Computed values

Task: estimate the HSE06 result for tetragonal GaInLiNaS₄ (No. 82).
Answer: hole effective mass (harmonic mean over directions) 0.959 m_e

Q: What does r2SCAN give for a neutral Ge vacancy defect in orthorhombic Ca₂GePt₂ (No. 43) (30-atom supercell)?
A: The average DOS within approximately ±0.4 eV of the Fermi level is 0.352 states/eV per atom.